{"formula": "Si2(CN2)N2", "sg": "Aea2", "xc": "HSE06", "electronic permittivity": 3.27, "lowest optical vibration at Γ [cm⁻¹]": 104, "highest vibration at Γ, with the longitudinal shift [cm⁻¹]": 2515}
{"formula": "Ca5PN5", "sg": "Pbcm", "case": "wavelength: 280, thickness: 2000, diameter: 50, bias: 3, gap: HSE06, bands: semilocal", "xc": "a photodiode's simulation (drift-diffusion, with HSE06's gap and AMSET on r2SCAN's bands)", "photodiode bandwidth [GHz]": 1.71, "quantum efficiency at 280 nm [%]": 100, "bandwidth-efficiency product [GHz]": 1.71, "saturation current density [A/cm²]": 233.7}